{"compound": "Ba2 Sb2 Te5(210) surface", "space_group": "P212121, orthorhombic", "method": "r²SCAN", "surface energy [J/m²]": 0.29}
{"compound": "InGe2", "space_group": "P-3m1", "method": "r²SCAN", "density [g/cm³]": 5.84, "cohesive energy [eV/atom]": 3.34, "states at Fermi level [per eV per atom]": 0.21}
{"compound": "Sr2YF7", "space_group": "Cm", "method": "r²SCAN", "energy of formation [eV per atom]": -4.36}
{"compound": "Mg1 Na4 O6 W1", "space_group": "C2/c, monoclinic", "method": "HSE06", "calculated least direct gap [eV]": 5.14, "calculated band gap with spin-orbit coupling [eV]": 5.01}
{"compound": "S6 Sb3 V1", "space_group": "P21/m, monoclinic", "method": "r²SCAN+rVV10", "energy of formation [eV per atom]": -0.53}
{"compound": "Ga1 O4 Zr1", "space_group": "C2/m, monoclinic", "method": "r²SCAN+rVV10", "volume [Å³ per atom]": 12.3}
{"compound": "Cu1 Fe2 Hf5", "space_group": "P63/mmc, hexagonal", "method": "r²SCAN", "remark": "the magnetic order is undecided", "largest atomic moment [μB]": 0.74, "magnetisation [T]": 0.00, "size of the spin polarisation at Fermi level [%]": 0.00, "lead of parallel spins over the best other order [meV per magnetic atom]": -2}
{"compound": "Mg1 N4 W1 Zr1", "space_group": "P-1, triclinic", "system": "without spin polarization", "method": "r²SCAN", "energy of formation [eV per atom]": -1.03}
{"compound": "strontium diiodide", "space_group": "Pnma, orthorhombic", "method": "r²SCAN", "shear modulus [GPa]": 8, "Young's modulus [GPa]": 21}
{"compound": "C15 ZrNi2", "method": "r²SCAN", "bulk modulus [GPa]": 181}
{"compound": "Ge3 O8 Si1", "space_group": "P3221, trigonal", "method": "r²SCAN", "shear modulus [GPa]": 31, "Young's modulus [GPa]": 75}
{"compound": "strontium selenogallate", "space_group": "I422, tetragonal", "method": "r²SCAN+rVV10", "volume [Å³ per atom]": 26.4}